| Crystal | Space group | Case | Functional | Remark | Result |
|---|---|---|---|---|---|
| ZrCo2 | Fd-3m | - | DFT-r2SCAN | doubtful: the cells may be in different spin or electronic states, so their differences needn't come from the stated change; without LO-TO splitting | maximum zone-center phonon frequency (no LO-TO splitting) 305 cm-1 |
| monoclinic CrRu2Ir6 | No. 12 | under biaxial strain of -0.8% in the (001) plane | DFT-r2SCAN | - | largest Ru–ligand distance in the first coordination shell 2.733 Å; εzz (z normal to the (001) plane) 0.471 % |
| monoclinic Hf2InTe4 | No. 10 | - | MACE-MPA-0 (machine-learned potential) | without LO-TO splitting | maximum zone-center phonon frequency (no LO-TO splitting) 172 cm-1 |
| rhombohedral AgCu2Sn4 | No. 166 | - | DFT-HSE06 | - | average DOS within approximately ±0.2 eV of the Fermi level 0.358 states/eV per atom |
| rhombohedral Ta3FeCo7Sn | No. 160 | pressurized to 3 GPa | DFT-PBEsol | - | lattice parameter a 4.728 Å; unit-cell parameter c 22.85 Å; mass per unit volume 12.73 g/cm³; mean nearest-neighbour distance 2.453 Å; minimum first-shell coordination distance d_min of Sn 2.753 Å; largest Sn–ligand distance in the first coordination shell 2.905 Å |
| tetragonal Be2ZnSe2Te | No. 119 | - | DFT-PBEsol | - | mass per unit volume 5.002 g/cm³; mean nearest-neighbour distance 2.319 Å; lattice parameter a 3.858 Å; unit-cell parameter c 16.46 Å; average distance from the Be site to its 4 nearest neighbors 2.339 Å |
| orthorhombic SrMgS2 | No. 59 | - | MACE-MPA-0 (machine-learned potential) | - | formation energy -1.7 eV per atom |
| monoclinic Fe3Co2Ni7 | No. 5 | - | DFT-PBEsol | - | net magnetic moment μ 1.3 μB per atom |
| YAlO3 | Pnma | +2% biaxial strain in the (100) plane | DFT-HSE06 | - | calculated band gap Eg 7.1 eV |
| trigonal Ni7Au2 | No. 162 | - | DFT-PBEsol | - | net magnetic moment μ 0.4 μB per atom |
| trigonal MnBi2O6 | No. 162 | - | DFT-r2SCAN | not the ground state | formation energy -1.1 eV per atom |
| monoclinic Sc2Bi2Sb2Te9 | No. 8 | - | r2SCANh | - | calculated lowest direct band-gap energy E_dir 1.239 eV |
| Mn3FeB3C | Pm | - | DFT-HSE06 | doubtful: it relaxed to a cell whose proportions differ from the given one's by over 8% | average DOS within approximately ±0.2 eV of the Fermi level 0.214 states/eV per atom; near-EF spin polarization -4.28 %; maximum local spin moment 3.435 Bohr magnetons |
| delafossite CuAlO2 | R-3m | +3% uniaxial strain along [1-100], other dimensions held | DFT-r2SCAN | - | strain energy Es 8.001 meV per atom; stress along the uniaxial loading direction (positive for tension) 8.757 GPa |
| monoclinic C8H10P2 | No. 14 | pressurized to 2 GPa | HSE06+BSE | - | binding energy of the lowest zero-momentum exciton 1.632 eV; excitation energy of the lowest-lying bright excitonic state 2.909 eV |
| RnF3 | P21/c | - | HSE06+D3(BJ) | doubtful: it includes the strain energy of another functional's geometry | formation energy -0.9 eV per atom |